[r²SCAN] TiNbO4 (space group No. 65), (100) facet, 9.9 Å thick layer: WF = 4.7 eV
[LDA] AuSn3 (space group No. 123), (110) facet, 4.2 Å thick layer: WF = 4.9 eV
[PBE] FeW3 (space group Fm-3m), (110) surface, 8.7 Å film: WF = 4.8 eV
[PBEsol] orthorhombic chromium monoboride, (001) facet, 4.3 Å thick layer: WF = 4.7 eV; vs expt.: CrB (Cmcm): work function = 3.02 eV (extrapolated to 0 K from linear high-temperature dependence)
[PBE] L10 NiFe (space group P4/mmm), (101) surface, 10.1 Å film: WF = 4.9 eV
[WC] Fe2CoNi (space group No. 123), (110) facet, 4.1 Å thick layer: WF = 4.7 eV
[PBEsol] CSi3 (space group P3m1), (11-20) surface, 5.1 Å film: WF = 5.2 eV
[WC] vanadium monoboride, (110)-oriented film, ~8 Å thick, outermost V replaced by Ta: WF = 4.4 eV
[RPBE] HfSnSe2Te2 (space group P2/m), sheet, 1 layer: WF = 5.4 eV
[r²SCAN] NiAs-type chromium antimonide, (11-20) facet, 6.0 Å thick layer: WF = 4.6 eV
[PBE] Pt2GeSi (space group No. 31), (100) facet, 3.6 Å thick layer: WF = 4.9 eV
[PBE] rock-salt titanium nitride (space group No. 225), (001) facet, 10.6 Å thick layer: WF = 2.9 eV; vs expt.: TiN (Fm-3m): work function = 4.5 eV (approximate value)